DFT results

1. monoclinic HfO2 in P21/c, Sn on Hf's site next to a vacancy of O, on the O site with 3 Hf neighbours at a mean 2.08 Å, net spin 1 μB at charge -1 and 0 μB at charge -2: HSE06 (remark: the host also self-traps holes; such energies were too low in their lab check) vertical emission energy for radiative hole capture at charge state -2 4.33 eV